DFT results

Task: estimate the PET-MAD-S 1.6 (machine-learned potential) result for B3Al5As3Bi5 [No. 160] (remark: without LO-TO splitting).
Answer: highest optical phonon frequency at Γ 631 1/cm

Q: What does GFN1-xTB (tight binding) give for B3N2P [No. 42] (under 3 GPa)?
A: The average volume per atom is 10.4 Å³/atom.

Task: estimate the TASK result for C8H18N2Te4 [No. 12] (remark: doubtful).
Answer: hole conductivity effective mass (directional harmonic mean) 2.010 m₀

Task: estimate the SevenNet-0 (machine-learned potential) result for HfIrCu [No. 63].
Answer: average volume per atom 16.2 Å³/atom

Task: estimate the HSE06 result for Tl2SeCl4Br2 [No. 139].
Answer: effective mass of electrons 0.53 m₀

Task: estimate the LDA result for SrCaCu4O4 [I-4m2] (+6.75% shear strain between [100] and [001]) (remark: doubtful: the cells may differ in a second way, such as a distortion that only some of them made, so their differences needn't come from the stated change).
Answer: theoretical lowest direct bandgap 1.575 eV

Q: What does HSE06 give for AgSc2AsSe2 [No. 119]?
A: The heat of formation is -1.15 eV/atom.

Task: estimate the PET-OMat-S (machine-learned potential) result for Co3FeNi4 [No. 8].
Answer: modulus of rigidity (Hill average) 90.65 GPa, modulus of elasticity (Hill average) 231.6 GPa, Voigt-Reuss-Hill Poisson ratio ν_VRH 0.277, longitudinal acoustic velocity (polycrystalline average) 5.751 km/s, transverse elastic wave velocity in the polycrystal 3.192 km/s and Debye temperature Θ_D from the average sound velocity 477.3 K